Simulation summary

Compound & Space group & Case & Theory & Remark & Result \\
\hline
CuCPS & R3m & R3m order with 40% unlike pairs & DFT-LDA & - & calculated band gap 0.45 eV \\
trigonal BeCd3SeTe3 & P3m1 & - & HSE06 hybrid DFT & - & electron effective mass 0.14 m₀ \\
monoclinic ZnCdMg2Te4 & Cm & - & r2SCAN meta-GGA & - & hole effective mass (harmonic mean over directions) 0.449 m₀ \\
Y2SnN & P63/mmc & - & PET-MAD-S 1.6 (machine-learned potential) & without LO-TO splitting & maximum zone-center phonon frequency (no LO-TO splitting) 360 cm-1 \\